DFT results

Compound, Symmetry, System, Theory, Remark, Result
LaF3(0001), -, "reaction LaCl* + 2 F* → La vacancy + LaF2Cl(g) at a top La atom (originally bonded to 9 F), 1.33 nm² cell", RPBE//r2SCAN+rVV10, not checked against measurements, desorption energy of the etch product 3.03 eV
F-covered amorphous HfO2 (6.7 F atoms/nm²), -, "reaction Hf(C2H5)* + 3 F* → Hf vacancy + HfF3(C2H5)(g) at a top Hf atom (originally bonded to 5 F and 1 O), 1.19 nm² cell", HSE06-D3(BJ)//r2SCAN+rVV10, "not checked against measurements; one patch of a glass that a learned potential made; the surface is metastable, as it has a lower form", desorption energy of the etch product 4.01 eV
α-cristobalite SiO2(101) terminated by 4.9 non-geminal single silanol groups per nm², -, "reaction B-O-H* + HfCl4 → B-O-HfCl3* + HCl (next cycle's ligand exchange; following O-H* + BCl3 → O-BCl2* + HCl and then O-BCl2* + H2O → O-BCl(OH)* + HCl and then O-BCl(OH)* + H2O → O-B(OH)2* + HCl; the grafted B is bonded to one O of the surface), 1.63 nm² cell", transition-state theory on rev-vdW-DF2//r2SCAN+rVV10, r2SCAN+rVV10 missed its lab check on barriers; the products lie above the transition state, "log10 of the rate of crossing the barrier in s⁻¹ (from the gas at 1 Torr, per free site, 200 °C) 3.7; log10 of the rate of crossing the barrier in s⁻¹ (from the gas at 1 Torr, per free site, 300 °C) 3.2; log10 of the rate of crossing the barrier in s⁻¹ (from the gas at 1 Torr, per free site, 400 °C) 2.8; log10 of the rate constant of crossing the barrier in s⁻¹ (from the adsorbed state, 100 °C) 6.4; log10 of the rate constant of crossing the barrier in s⁻¹ (from the adsorbed state, 200 °C) 7.8; log10 of the rate constant of crossing the barrier in s⁻¹ (from the adsorbed state, 300 °C) 8.7"
the (20-25) twin boundary in WC-type MoP, -, -, DFT-r2SCAN, not checked against measurements; a lower structure may exist; may depend on the cell's size, "work of separation to the crystal's plain, relaxed faces 3.58 J/m²"
amorphous Si3N4 with 4.3 NH2 and 4.3 NH per nm², -, "etch step (*N)SiF3 + HF(g) + H2O(g) → *NH + H2O(g) + SiF4(g) (HF breaking the last Si-N back bond, with H2O as the proton's relay; once the site has reacted with 2 HF; the site also has a dative bond to *NH2), at the Si that starts bonded to F at 1.61, F at 1.61, F at 1.63, N at 1.72 and N at 2.15 Å, whose 1.72 Å bond breaks, 1.16 nm² cell", rev-vdW-DF2//r2SCAN+rVV10, "r2SCAN+rVV10 missed its lab check on barriers; a higher saddle may lie on the way; its edge-sharing tetrahedra may be unusually reactive; one patch of a glass that a learned potential made; one site of one small amorphous model; the surface is metastable, as it has a lower form", "activation barrier (from the adsorbed state) 1.34 eV; transition-state energy (relative to the separated reactants) 0.24 eV; reverse barrier (from the adsorbed products) 1.99 eV; overall barrier (largest rise from any state to a later one, desorption included) 1.34 eV"
substrate-free film of 16 cation planes cut parallel to (210) from a halite-type MgO crystal (Fm-3m), -, "2×1 cell, with 4 H2O taken up on each face per 39 Å² cell", r2SCAN+rVV10, not checked against measurements, mean bond length of O bound to 5 cations (at the surface) 2.06 Å; mean Bader charge of O bound to 5 cations (at the surface) -1.64 e; mean bond length of OH bound to 2 cations (at the surface) 2.10 Å; mean Bader charge of OH bound to 2 cations (at the surface) -0.81 e; mean bond length of OH bound to 4 cations (at the surface) 2.11 Å; mean Bader charge of OH bound to 4 cations (at the surface) -0.86 e
extrinsic stacking fault on (1 1 1) with displacement vector 1/6[1 1 -2] on each of two planes in fcc Au, -, -, LAK + Landauer transport, the same calculation in r2SCAN missed its lab check, specific resistance 0.0343 fΩ m²; mean electron reflection probability 2.83 %; Landauer conductance per area 0.8255 ×10¹⁵ S/m²
"Si adatom on bcc W(110), one per surface cell", -, 114 Å² surface cell, PBEsol with spin–orbit coupling + Boltzmann transport, the same calculation in r2SCAN missed its lab check, "diffuseness 1 - p of electron scattering (share of drift momentum lost, 0 if specular) 0.351; added resistivity times thickness per surface of a thick film (averaged over current directions) 5.53 μΩ cm nm; added resistivity times thickness per surface of a thick film (current along [001]) 6.77 μΩ cm nm; added resistivity times thickness per surface of a thick film (current along [1-10]) 4.28 μΩ cm nm; diffuse-scattering cross-section per defect 32.2 Å²; rise in resistivity times thickness over the clean surface's, scaled to one defect per nm² 5.08 μΩ cm nm"
amorphous InGaZnO4 with 6.9 OH/nm², -, "reaction O-H* + SiH3(NiPr2) → O-SiH3* + HNiPr2 (first ligand exchange), 1.16 nm² cell", ωB97M-V//r2SCAN+rVV10, not checked against measurements; one patch of a glass that a learned potential made; the by-product is still bonded, "reaction energy (from the separated reactants to the adsorbed products, before desorption) -1.21 eV; desorption energy of the gaseous product 0.43 eV"
regular Si-O bond near the interface of nitrided SiO2 on Si(001), -, "0.9 Å into the amorphous SiO2 from interface 1, total charge 0, reaction: among the atoms of Si-O + H2, a step that breaks H-H and forms Si-H and O-H", r2SCAN+rVV10, one path at one site in one model; not checked against measurements, reaction energy (final less initial state) 2.32 eV
amorphous In2O3 (a-In2O3), -, "In atom (neighbours O at 2.12, 2.17, 2.19 and 2.22 Å; H at 1.83 Å; nearest metal In at 3.13 Å; 1.83 Å from the defect) at an O vacancy holding one H (charge +1; as H on metal; the missing O was bonded to 3 In; nearest metals In at 2.1 Å, In at 2.3 Å, In at 3.1 Å, In at 3.7 Å and In at 3.9 Å)", DFT-r2SCAN, "such values missed their lab check, which had only other elements; a learned potential made the glass; includes a lasting rearrangement of the glass", quadrupole coupling C_Q of ¹¹⁵In 150 MHz; field-gradient asymmetry η 0.58
"indium zinc oxide (amorphous, 5 In per 1 Zn)", -, "In atom (bonded to 5 O; 2.72 Å from the defect) at interstitial H (charge +1; as a hydroxyl; nearest metals In at 2.5 Å, In at 2.6 Å, In at 2.7 Å, In at 2.9 Å and In at 3.0 Å)", DFT-r2SCAN, "not checked against measurements; a learned potential made the glass; without the cell's charged background, about 0.2 eV higher per unit of positive charge; with the core hole its sign may differ", initial-state In 1s binding-energy shift (relative to its element's mean in the defect-free film) 0.40 eV; initial-state In 1s binding-energy shift (relative to the same atom without the defect) -0.01 eV
an isolated pair of neutral S and In atoms, -, lowest electronic state found, scalar-relativistic r2SCAN, -, highest occupied orbital energy (0.25 Å apart) -7.02 eV; highest occupied orbital energy (0.3 Å apart) -7.54 eV; highest occupied orbital energy (0.35 Å apart) -4.48 eV; highest occupied orbital energy (0.4 Å apart) -2.53 eV; highest occupied orbital energy (0.5 Å apart) -2.04 eV; highest occupied orbital energy (0.6 Å apart) -2.30 eV
Ru2Al3, I4/mmm, "random substitution of ruthenium by aluminum, 12.0 per 100 lattice sites, or 30% of the Ru sites", DFT-PBEsol, -, "root-mean-square displacement of the atoms from their lattice sites 0.20 Å; largest principal strain against the perfect crystal at equal volume (in any cell, uncertain by up to 2 points) 2.0 %"
2H-WSe2, P63/mmc, nitrogen-for-selenium substitution (N(Se)), DD-RSH-CAM, -, "distance from the N atom to its nearest neighbour, W (charge 0) 1.99 Å; displacement of the N atom from the lattice site (charge 0) 0.71 Å; distance from the N atom to its nearest neighbour, W (charge -1) 2.01 Å; displacement of the N atom from the lattice site (charge -1) 0.67 Å"
"MeNH2 adsorbed on Ru(0001), with a quarter layer of O in hcp hollows (2×2)", -, "coverage 0.99 per nm², intact", RPBE, -, shortest bond from adsorbate N to surface Ru 2.29 Å
"distorted, bare (100) slab of cubic TaN", -, "surface Ta atom (bonded to 5 N, and to N of the adsorbate; 0.6 Å below the adsorbate-free surface's top heavy atom) beside intact adsorbed SiMe3(NMe2), coverage 0.65 per nm²", r2SCAN on r2SCAN+rVV10 geometries, "the thin slab distorts; the surface is metastable, as it has a lower form; at best metastable, as a reacted form is lower", "Bader charge of Ta (ground state) 1.92 e; Bader charge of Ta (with the core hole, counting its charge) 1.42 e"
macedonite (PbTiO3), -, "hydrogen-for-oxygen substitution (H(O)), on the 1b site with 1 Ti neighbours at a mean 1.76 Å, with the pure elements as reservoirs", DFT-HSE06, not checked against measurements, formation energy with Fermi level in mid gap 3.52 eV; most stable charge with Fermi level in mid gap 1 e; formation energy with Fermi level at valence band top (charge +1) 1.95 eV; formation energy with Fermi level at valence band top (charge 0) 4.28 eV
F in place of one Al atom 4.7 Å below the Al-terminated θ-CuAl2(001) surface, -, F relaxes off the site, rev-vdW-DF2, this method missed its lab check on pure metals, "substitution energy (F taken from gaseous HF minus ½ H2, Al returned to solid Al) 0.24 eV"
amorphous In-Ga-Zn oxide (In:Ga:Zn = 1:3:2), -, "In atom (bonded to 5 O at 2.06 to 2.36 Å), defect-free, quenched sample 4", LAK on r2SCAN geometries, "such values missed their lab check, which had only other elements; a learned potential made the glass", quadrupole coupling C_Q of ¹¹⁵In -274 MHz
amorphous TiO2 with 4.1 OH/nm², -, "tetrakis(dimethylamido)titanium adsorbed on a full inhibitor layer of acetic acid (bound by AcOH + OH* → C2H3O2* + H2O; 4.1 per nm²), less one molecule per cell,, 1.46 nm² cell, gas at 10 Pa", transition-state theory on optB88-vdW//r2SCAN+rVV10, not checked against measurements; one patch of a glass that a learned potential made; with estimated vibrations, "log10 of the equilibrium fractional coverage by the intact molecule, ignoring reactions (250 °C) -5.2"
vacant O site near the amorphous HfO2/monolayer WSe2 interface, -, "3.5 Å into the amorphous HfO2 from interface 2, at a site bonded to 4 Hf", HISS, one site in one model; a metastable level in HSE06; not converged with the cell's size; the same calculation in HSE06 missed its lab check, transition level above valence band of monolayer WSe2 (+1/0) 1.81 eV
gaseous Os(OH), -, name: hydroxoosmium, B2GP-PLYP-D3(BJ)//ωB97X-D3(BJ), not checked against measurements, adiabatic ionization energy 8.37 eV; vertical electron affinity 0.85 eV; adiabatic electron affinity 1.06 eV; anion vertical detachment energy 1.45 eV
single Cu adatom on Co(0001) with Zn in a quarter of its top layer, -, -, transition-state theory on r2SCAN+rVV10 with RPBE's prefactor, not checked against measurements; the added element's arrangement is assumed, rate per path of hopping in the easiest direction (25 °C) 1.1e+06 s⁻¹; rate per path of hopping in the easiest direction (100 °C) 2e+07 s⁻¹; rate per path of hopping in the easiest direction (250 °C) 5.2e+08 s⁻¹; rate per path of hopping in the easiest direction (400 °C) 3.2e+09 s⁻¹
gas-phase dissociative ionization e⁻ + Rh(acac)(chd) → Rh(chd) + acac⁺ (rearranged) + 2 e⁻, -, "acac: acetylacetonato, chd: 1,3-cyclohexadiene", ωB97M-V//ωB97X-D3(BJ), not checked against measurements, thermochemical threshold energy at 0 K 12.69 eV
gaseous SiH2ClBr, -, name: bromochlorosilane, CCSD(T)//ωB97X-D3(BJ), not checked against measurements, adiabatic electron affinity 0.45 eV; anion vertical detachment energy 2.52 eV
bare (0001) surface of α-Al2O3, -, "Cl atom (in CH3Cl2Si; bonded to Si) of reacted SiMeCl3 (split into CH3Cl2Si (on Al and O) and Cl (on Al)), coverage 0.73 per nm²", r2SCAN ΔSCF on r2SCAN+rVV10 geometries, not checked against measurements; other products may be lower, core-level Cl 2p3/2 binding-energy shift (relative to Cl bonded to Si in gaseous SiMeCl3) -1.36 eV; initial-state part of the Cl 2p3/2 shift (relative to Cl bonded to Si in gaseous SiMeCl3) -0.43 eV; final-state (screening) part of the Cl 2p3/2 shift (relative to Cl bonded to Si in gaseous SiMeCl3) -0.93 eV
monoclinic P21/c Hf0.5Zr0.5O2 with 6.25% cation-site La doping and 1.56% of O sites vacant for charge compensation, -, "clamped to the polar phase's (001) plane at -3% biaxial strain, in its own lowest orientation, one quasi-random Hf15Zr15La2O63 cell", DFT (LDA), not checked against measurements, shortest edge of the pseudocubic cell 4.872 Å; middle edge of the pseudocubic cell 5.068 Å; longest edge of the pseudocubic cell 5.352 Å
Si3Ge (P-4m2) with In on 1.04% of the Si sites (3.8×10²⁰ cm⁻³), -, "ordered alloy, periodic array of neutral dopants, site beside 2 Si and 2 Ge, at the undoped r2SCAN lattice, site symmetry mm2, no spin-orbit coupling", TASK on r2SCAN geometries, "the same calculation in HSE06 missed its lab check; another form is close in energy, and other methods may prefer it", calculated change in the band gap (undoped host with as many holes in jellium) 0.008 eV; optical effective mass (undoped host with as many holes in jellium) 0.295 m_e; unscreened plasma energy (undoped host with as many holes in jellium) 1.33 eV
[RuF2(H2O)4] (solvent: water), -, "octahedral, singlet", B3LYP-D4/C-PCM with no outer waters, -, bond length from Ru to F 2.072 Å; shortest bond length from Ru to water 2.150 Å; longest bond length from Ru to water 2.172 Å
cyclo[C(CH2CH3)(SiH3)CHCHCHCH]/CsCl-type RuSi(110) (Ru/Si termination), -, -, detailed balance with unit sticking on optB88-vdW//rev-vdW-DF2, the same calculation in rev-vdW-DF2 missed its lab check on binding energies, log10 of the desorption rate constant in s⁻¹ (200 °C) -3.1; log10 of the desorption rate constant in s⁻¹ (300 °C) 0.9; log10 of the desorption rate constant in s⁻¹ (400 °C) 3.7
Ta, Im-3m, "Pb on Ta's site at the coherent twin boundary on (112), after sliding sideways from the ideal structure", PBEsol on r2SCAN geometries, not checked against measurements; the reference site may not be converged, "segregation energy (on the site nearest the fault plane, negative if bound) -0.057 eV"